With MACE-MPA-0 (machine-learned potential), we obtain for Zr3NiO [Cmcm] ((001) plane strained biaxially by +2%, remaining dimensions unchanged) (remark: without LO-TO splitting) a highest phonon wavenumber at q = 0 (without LO–TO splitting) of 323 cm⁻¹.
With r2SCAN, we obtain for In5N4P [R3m] (external pressure of 5 GPa) a wavenumber of the lowest-lying optical phonon at the Brillouin zone centre (negative if imaginary) of 34.52 cm⁻¹.